DFT results

* orthorhombic InNi₂Sb(100) surface (Pmn2₁), 3.8 Å slab: r²SCAN density of states within about 0.2 eV of the Fermi energy 0.651 states/eV per atom
* tetragonal NbRu₂Ti(110) surface (P4/mmm), 6.5 Å slab: PBE (remark: doubtful) density of states within about 0.2 eV of the Fermi energy 0.776 states/eV per atom
* trigonal NbSSe (P3̄m1), nanosheet, 1-layer-thick film: vdW-DF-cx density of states within about 0.2 eV of the Fermi energy 0.911 states/eV per atom
* MnP-type NiSi: vdW-DF-cx density of states within about 0.2 eV of the Fermi energy 0.256 states/eV per atom
* orthorhombic MoPt₂(010) surface (Immm), 7.9 Å slab: PBE density of states within about 0.2 eV of the Fermi energy 0.949 states/eV per atom
* MoPt2-type Ni₂V(001) surface, 15.0 Å slab: WC density of states within about 0.2 eV of the Fermi energy 1.084 states/eV per atom
* Hf5C2N3 (R-3m), (100) surface, 5.6 Å film: PBEsol density of states within about 0.2 eV of the Fermi energy 0.547 states/eV per atom
* Ag(110) surface, 4.4 Å slab: PBE density of states within about 0.2 eV of the Fermi energy 0.314 states/eV per atom
* tetragonal PW(110) surface (I4₁md), 6.8 Å slab: WC density of states within about 0.2 eV of the Fermi energy 0.740 states/eV per atom
* As (Cmce), sheet, 3 layers: PBEsol+D3(BJ) density of states within about 0.2 eV of the Fermi energy 0.069 states/eV per atom
* orthorhombic CoFe₃NiPd(010) surface (Amm2), 5.6 Å slab: PBEsol density of states within about 0.2 eV of the Fermi energy 1.131 states/eV per atom, spin polarisation near the Fermi level -72.61 %, largest local spin magnetic moment μ_spin 3.049 μ_B
* trigonal Co₂NiSi₆(112̄0) surface (P3̄m1), 3.8 Å slab: LDA density of states within about 0.2 eV of the Fermi energy 0.481 states/eV per atom
* orthorhombic CoGePtSi (Pmc2₁): PBE density of states within about 0.2 eV of the Fermi energy 0.242 states/eV per atom
* rhombohedral PbTl(112̄0) surface (R3̄m), 10.3 Å slab: LDA density of states within about 0.2 eV of the Fermi energy 0.416 states/eV per atom
* LaGaSb2 (C2221): r²SCAN (remark: doubtful) density of states within about 0.2 eV of the Fermi energy 0.199 states/eV per atom
* orthorhombic CGeSi₂ (Pmn2₁): PBEsol density of states within about 0.2 eV of the Fermi energy 0.184 states/eV per atom